formula	symmetry	case	theory	remark	result
low-cristobalite SiO2 (101) facet terminated by single silanols at 4.9/nm²	-	surface O atom (bonded to H and Si, and to Hf of the adsorbate; 0.1 Å above the adsorbate-free surface's top heavy atom) beside the adsorbed product of the step O-Hf(NEtMe)2(OH)* + H2O → O-Hf(NEtMe)(OH)2* + HNEtMe (earlier: Hf(NEtMe)4 binds at O-H and loses NEtMe as HNEtMe, then H2O replaces the grafted group's NEtMe with OH, releasing HNEtMe), coverage 0.61 per nm²	HSE06 ΔSCF on r2SCAN+rVV10 geometries	its lab check passed, but had no case like this; the product may have lower forms	O 1s XPS peak position on a binding-energy scale zeroed at the adsorbate-free surface's vacuum level and calibrated with one measured line 539.48 eV; O 1s relative binding energy (substrate line set to zero) 1.53 eV
bare C54-TiSi2(001)	-	reaction MoO2Cl2 → MoO2Cl* + Cl* at a full inhibitor layer of butanethiol (bound by BuSH → C4H9S* + H*; 5.1 per nm²), less one molecule per cell,, 1.57 nm² cell, gas at 10 Pa	transition-state theory on rev-vdW-DF2//r2SCAN+rVV10	not checked against measurements; from a constrained structure, not a true saddle; other bonds change too; the product can fall back, so it assumes a further step that takes 1 s; the slab has a lower form; with estimated vibrations	log10 of the net turnover frequency in s⁻¹ at 250 °C, neglecting competing reactions 3.1; log10 of the net turnover frequency in s⁻¹ at 400 °C, neglecting competing reactions 0.8; log10 of the net turnover frequency in s⁻¹ at 550 °C, neglecting competing reactions -1.8
the reaction CHCCHCC* → CCCHCC* + H* on Sc/Si-terminated ScSi(010) (axes c < a < b)	-	-	harmonic transition-state theory on optB88-vdW//rev-vdW-DF2	the same calculation in rev-vdW-DF2 missed its lab check on barriers	base-10 logarithm of the forward reaction rate constant in s⁻¹ at 200 °C 4.8; base-10 logarithm of the forward reaction rate constant in s⁻¹ at 300 °C 6.3; base-10 logarithm of the forward reaction rate constant in s⁻¹ at 400 °C 7.3; log10 k_b (s⁻¹ per site, unit coverages) at 300 °C 5.6
gaseous InH2	-	name: indium dihydride	binary-encounter-Bethe (BEB) theory on Hartree-Fock orbitals with an ωB97M-V threshold	not checked against measurements	ionization rate constant K_iz for Maxwellian electrons at T_e = 2 eV 5.3e-16 m³/s; ionization rate constant K_iz for Maxwellian electrons at T_e = 3 eV 2.8e-15 m³/s; ionization rate constant K_iz for Maxwellian electrons at T_e = 5 eV 1.3e-14 m³/s; ionization rate constant K_iz for Maxwellian electrons at T_e = 10 eV 5e-14 m³/s
gas-phase fragmentation [SiF3(OCH2CF3)]⁺ → [SiF3]⁺ + OCH2CF3	-	-	ωB97M-V//ωB97X-D3(BJ)	not checked against measurements	reaction energy for dissociation at 0 K 3.06 eV
amorphous Ga2O3	-	O atom (bonded to 3 Ga; 3.55 Å from the defect) at an O vacancy (charge 0; the missing O was bonded to 3 Ga; nearest metals Ga at 1.6 Å, Ga at 1.6 Å, Ga at 1.9 Å, Ga at 3.4 Å and Ga at 3.5 Å)	LAK on r2SCAN geometries	such values missed their lab check; a learned potential made the glass	nuclear quadrupole coupling constant C_Q of ¹⁷O 5.07 MHz
ordered Hf0.5Zr0.5O2	Pc	yttrium–hydrogen defect pair (Y_Zr–H_i), polar orthorhombic phase, Hf and Zr in alternate (001) planes, charge 0, atom: O with 1 H at 0.98 Å, 2 Hf at 2.14 to 2.22 Å and 1 Y at 2.41 Å, 1.0 Å from the defect	DFT-r2SCAN	-	ground-state Bader charge of O -1.36 e; O Bader charge variation ΔQ with respect to the perfect lattice -0.04 e
m-HfO2	-	hafnium vacancy (VHf), net spin 1 μB at charge -1 and 0 μB at charge -2, in a metastable form at charge -2	HISS	one charge is never the lowest (negative U); one vibration describes it poorly; the host also self-traps holes; such barriers missed their lab check, and real ones can be far lower	Marcus hole-capture barrier, q = -2 0.12 eV